{"compound": "missing O atom near the interface of noncrystalline Al2O3 with the β-Ga2O3(-201) surface", "system": "6.0 Å into the β-Ga2O3 from interface 1, at a site bonded to 4 Ga", "method": "HSE06 hybrid DFT", "remark": "one site in one model; this method missed its lab check", "effective correlation energy U for defect charge q = +1 [eV]": -0.75}
{"compound": "N_O defect in a-Ga-Zn-O (Ga/Zn = 2/1)", "system": "at an O site originally bonded to Ga at 1.80 Å, Ga at 1.84 Å, Zn at 2.13 Å", "method": "HSE06 hybrid DFT", "remark": "a learned potential made the glass; not checked against measurements, and a related check on crystals missed; a single hole may be bound too weakly; one site in one model; includes a lasting rearrangement of the glass", "effective two-electron correlation energy (U_eff) [eV]": 0.04}
{"compound": "interstitial H near the interface of HfO2/SiO2 on Si(001)", "system": "1.3 Å into the amorphous SiO2 from interface 1, the upper (001) face of Si against SiO2, bonded to 1 Si at charge +1, bonded to 1 Si at charge -1", "method": "HISS", "remark": "one site in one model; its rebonding leaves an atom further out short of a bond; not converged with the cell's size; the same calculation in HSE06 missed its lab check", "effective correlation energy U for defect charge q = 0 [eV]": -0.09}
{"compound": "O vacancy near the interface in ZrO2/SiO2/Si(001)", "system": "1.7 Å into the amorphous SiO2 from interface 3, the second interface of SiO2 with ZrO2, at a site bonded to 2 Si", "method": "r2SCAN meta-GGA", "remark": "one site in one model; includes a wider rearrangement of the stack; not converged with the cell's size; the same calculation in HSE06 missed its lab check", "effective correlation energy U for defect charge q = +1 [eV]": -1.92}
{"compound": "a Ga vacancy near the interface of Si3N4 on the polar faces of Al0.25Ga0.75N", "system": "3.9 Å into the Al0.25Ga0.75N from interface 2, the N face, (000-1), of Al0.25Ga0.75N against Si3N4, at a site bonded to 4 N", "method": "r2SCAN meta-GGA", "remark": "one site in one model; a nearby site is lower; a lower state of another sort isn't counted; the defect moves or rebonds away from this site; not converged with the cell's size; the same calculation in HSE06 missed its lab check", "effective correlation energy U for defect charge q = -2 [eV]": 0.64}
{"compound": "extra Ga atom at an interstitial site near the amorphous Al2O3/amorphous InGa3Zn2O8 interface", "system": "1.8 Å into the amorphous InGa3Zn2O8 from interface 1, bonded to 4 O at charge +3, bonded to 3 O + 1 Zn at charge +1", "method": "TASK", "remark": "one site in one model; includes a wider rearrangement of the stack; not converged with the cell's size; an unsure charge correction; its depth differs with its charge; the same calculation in HSE06 missed its lab check", "effective correlation energy U for defect charge q = +2 [eV]": -0.90}
{"compound": "interstitial Si near the interface of SiO2 on Si(001) (model 3)", "system": "5.4 Å into the Si from interface 1, bonded to 4 Si at charge +2, bonded to 4 Si at charge -1", "method": "HISS", "remark": "one site in one model; the defect moves or rebonds away from this site; its depth differs with its charge; the same calculation in HSE06 missed its lab check", "effective correlation energy U for defect charge q = +1 [eV]": -0.08, "effective correlation energy U for defect charge q = 0 [eV]": 0.83}
{"compound": "Ge_2O≡Ge dangling bond near the Ge(001)/SiO2 interface", "system": "0.6 Å into the Ge from interface 1", "method": "HISS", "remark": "one site in one model; the same calculation in HSE06 failed its lab check on Si and SiC", "effective correlation energy U for defect charge q = 0 [eV]": 0.04}
{"compound": "interstitial O near the interface of amorphous SiO2 on amorphous InGaZnO4", "system": "1.2 Å into the amorphous InGaZnO4 from interface 1, bonded to 1 In + 1 O at charge +2, bonded to 2 Ga + 1 In at charge -2", "method": "HISS", "remark": "one site in one model; the defect moves or rebonds away from this site; not converged with the cell's size; the same calculation in HSE06 missed its lab check", "effective correlation energy U for defect charge q = -1 [eV]": -0.97}
{"compound": "S substituting for O near the interface of amorphous HfO2 on single-layer WS2", "system": "1.3 Å into the amorphous HfO2 from interface 1, at a site bonded to 3 Hf", "method": "r²SCAN+rVV10", "remark": "one site in one model; includes a wider rearrangement of the stack; the same calculation in HSE06 missed its lab check", "effective correlation energy U for defect charge q = +1 [eV]": -0.67}
{"compound": "substitutional As on the Al site near the interface of Al2O3 on cation-terminated In0.5Ga0.5As(001)", "system": "3.2 Å into the amorphous Al2O3 from interface 1, the upper cation-terminated (001) face of In0.5Ga0.5As against Al2O3, at a site bonded to 4 O", "method": "HISS", "remark": "one site in one model; not converged with the cell's size; the same calculation in HSE06 missed its lab check", "effective correlation energy U for defect charge q = +1 [eV]": -2.39}
{"compound": "a P vacancy near the interface of Al2O3 on In-terminated InP(001)", "system": "7.9 Å into the InP from interface 2, the lower cation-terminated (001) face of InP against Al2O3, at a site bonded to 4 In", "method": "TASK", "remark": "one site in one model; the same calculation in HSE06 missed its lab check", "effective correlation energy U for defect charge q = +2 [eV]": -0.42, "effective correlation energy U for defect charge q = +1 [eV]": 1.19, "effective correlation energy U for defect charge q = 0 [eV]": -0.26}
{"compound": "interstitial C near the interface of Al2O3 on 4H-SiC(0001)", "system": "3.1 Å into the amorphous Al2O3 from interface 1, the Si face, (0001), of 4H-SiC against Al2O3, bonded to 1 Al + 2 O at charge +2, bonded to 4 Al at charge -4", "method": "r2SCAN meta-GGA", "remark": "one site in one model; includes a wider rearrangement of the stack; its depth differs with its charge; the same calculation in HSE06 missed its lab check", "effective correlation energy U for defect charge q = -1 [eV]": 0.28}